We ran MACE-MPA-0 (machine-learned potential) on the Ta2Mn (001) surface (I4/mmm, tetragonal) (14.5 Å film) and found that its specific surface energy is 2.5 J/m^2.